When the tetragonal LaAlGe (112) surface (#109) is calculated with RPA, on RPBE's structures, the E_ads^RPA(CO) is -0.34 eV.
We ran r²SCAN+rVV10 on the tetragonal BeGeP2 (213) surface (#122) (remark: may be polar) and found that its surface energy γ is 1.45 J/m².
We ran r²SCAN on tetragonal Cu16Fe7ScSn8Se32 (#121) (remark: the magnetic order is undecided) and found that its largest site-resolved magnetic moment is 3.27 μ_B, its μ_0M is 0.03 T, its modulus of the electron spin polarization P(E_F) is 3 % and its energetic preference for ferromagnetism over the lowest-lying alternative ordering is -12 meV per magnetic atom.
When the (102) surface of Ti3CO2 (Fddd) is calculated with r²SCAN, the surface energy γ is 1.64 J/m².
When interstitial Ar in tetragonal Nb8Ni2PdSb4 (#121) is calculated with r²SCAN, the V(host + one Ar atom) − V(host) is 28.2 Å³ and the change in total magnetization of the cell upon insertion of one Ar atom is 0.00 μ_B.
We ran derived from HSE06, and from the study of doping limits (r²SCAN, against HSE06's band edges) on rhombohedral K4ZnP2 (#166) and found that its Fermi energy range ΔE_F between the two doping limits is 1.68 eV.
When CaGe3S4 (Pm) is calculated with DD-RSH-CAM with spin-orbit coupling, the calculated VBM–CBM gap is 1.06 eV.
When Fe2Co2Ga (R-3m) is calculated with r²SCAN, the total magnetic moment per atom is 1.75 μ_B/atom.
We ran r²SCAN+rVV10 on tetragonal RaInAlSe4 (#125) and found that its incompressibility is 29 GPa.
We ran r²SCAN+rVV10 on tetragonal La4As2O (#139) (remark: the magnetic order is undecided) and found that its total magnetic moment per atom is 0.15 μ_B/atom.
We ran r²SCAN on cubic WSn (#198) and found that its atomic volume is 18.5 Å³ per atom.
When cubic Er4Sb3 (#220) is calculated with r²SCAN+rVV10, the shear modulus of elasticity is 36 GPa and the Young's modulus is 92 GPa.